BaNb4O6 [P4/mmm, #123], substitutional silver impurity at the niobium site (5-fold site), 1 out of 16
functional: HSE06 hybrid DFT
near-Fermi-level density of states (DOS, window half-width ≈ 0.4 eV): 0.147 states/eV per atom

HfV2B6 [P-31m], C substituting for B, 1 in 18
functional: DFT (PBEsol)
near-Fermi-level density of states (DOS, window half-width ≈ 0.4 eV): 0.446 states/eV per atom

TiNb3C2N2 [I4/mmm, #139]
functional: r²SCAN+SOC
near-Fermi-level density of states (DOS, window half-width ≈ 0.4 eV): 0.406 states/eV per atom

Y6Al2N [Fm-3m, #225], neutral nitrogen vacancy, cell size N_atoms = 36
functional: r2SCAN meta-GGA
near-Fermi-level density of states (DOS, window half-width ≈ 0.4 eV): 0.832 states/eV per atom

Ti2FeCoSb2 [P-4m2, #115], neutral iron-on-antimony antisite, cell size N_atoms = 24
functional: r²SCAN+rVV10
remark: doubtful
near-Fermi-level density of states (DOS, window half-width ≈ 0.4 eV): 0.411 states/eV per atom
near-E_F spin polarization: -27.95 %
net magnetic moment of the simulation cell (spin only): 6.298 μ_B
largest local spin magnetic moment μ_spin: 3.053 μ_B

RuPd7 [Fm-3m], Mo substituting for Ru, 1 in 4
functional: DFT (PBEsol)
remark: doubtful
near-Fermi-level density of states (DOS, window half-width ≈ 0.4 eV): 1.505 states/eV per atom
net magnetic moment of the simulation cell (spin only): 3.6 μ_B
largest local spin magnetic moment μ_spin: 0.547 μ_B

Ba6Pt2PdAu [R3, #146], substitutional manganese impurity at the platinum site (site 1 of 2), 1 out of 6
functional: optPBE-vdW
near-Fermi-level density of states (DOS, window half-width ≈ 0.4 eV): 0.722 states/eV per atom
near-E_F spin polarization: -11.39 %
net magnetic moment of the simulation cell (spin only): 3.774 μ_B
largest local spin magnetic moment μ_spin: 3.896 μ_B

Mg5IrPd4 [P4/mmm], Cu substituting for Ir, 1 in 4
functional: r2SCAN meta-GGA
near-Fermi-level density of states (DOS, window half-width ≈ 0.4 eV): 0.279 states/eV per atom

Ta3Nb2Au [P4/mmm, #123], neutral gold vacancy, cell size N_atoms = 24
functional: HSE06 hybrid DFT
near-Fermi-level density of states (DOS, window half-width ≈ 0.4 eV): 0.791 states/eV per atom

ZrRuCo2B [P4/mmm, #123]
functional: DFT (PBEsol)
near-Fermi-level density of states (DOS, window half-width ≈ 0.4 eV): 0.509 states/eV per atom
near-E_F spin polarization: -26.14 %
largest local spin magnetic moment μ_spin: 0.501 μ_B

Nb4GaS8 [F-43m], neutral S vacancy (4-fold site), 26-atom cell
functional: DFT-LDA
near-Fermi-level density of states (DOS, window half-width ≈ 0.4 eV): 0.434 states/eV per atom

Ge6Si5C [Pm, #6], substitutional phosphorus impurity at the silicon site (site 2 of 5), 1 out of 10
functional: HSE06 hybrid DFT
near-Fermi-level density of states (DOS, window half-width ≈ 0.4 eV): 0.124 states/eV per atom